At the PBEsol level, a N substitutional on O (N<sub>O</sub>) (next to 1 W) in tetragonal MoWO<sub>6</sub> (space group P4cc) (on 1 of 24 sublattice sites) (remark: doubtful) shows a total magnetization of the cell of 1 Bohr magnetons.
At the r²SCAN level, neutral antisite Mn on the Mo sublattice (Mn<sub>Mo</sub>) in monoclinic MoMnO<sub>4</sub> (space group P2/c) (24-atom host supercell) (remark: not the ground state) shows a total magnetization of the cell of 21 Bohr magnetons and a largest local magnetic moment (spin contribution) of 3.491 Bohr magnetons.
At the PBEsol level, a neutral P vacancy defect (v<sub>P</sub>) in trigonal Cd<sub>2</sub>BaP<sub>2</sub> (space group P-3m1) (30-atom host supercell) (remark: doubtful) shows a total magnetization of the cell of 0.331 Bohr magnetons and a largest local magnetic moment (spin contribution) of 0.062 Bohr magnetons.
At the PBE level, an As substitutional on S (As<sub>S</sub>) (site 3 of 3) in a sheet of ZrHf<sub>4</sub>S<sub>10</sub> (doped with 5% arsenic) (remark: doubtful) shows a total magnetization of the cell of 0.333 Bohr magnetons and a largest local magnetic moment (spin contribution) of 0.162 Bohr magnetons.